First-principles data

Sr2ZnGa4Ge3 (space group P-4m2, #115), neutral missing Ga atom (site 3 of 3), 30-atom supercell, elemental reference states | SOGGA11 (remark: doubtful: it includes the strain energy of another functional's geometry) | defect formation enthalpy ΔHf: 0.84 eV